(-111)-oriented monoclinic ZrO2 after surface hydroxylation (4.5 × 10¹⁴ OH/cm² in bridging sites), surface Zr atom (bonded to 6 O, and to O of the adsorbate; 1.8 Å below the adsorbate-free surface's top heavy atom) beside reacted acetylacetone (enol) (split into C5H7O2 (on Zr) and H (on O)), coverage 0.75 per nm² by PBEsol ΔSCF on r²SCAN+rVV10 geometries (remark: its lab check passed, but had no case like this; its calibration, in a metal, may not carry over; other products may be lower; less sure for a transition metal in a compound) => core-level Zr 3d5/2 binding energy (from the vacuum level of the adsorbate-free surface, calibrated to one measured line) 185.90 eV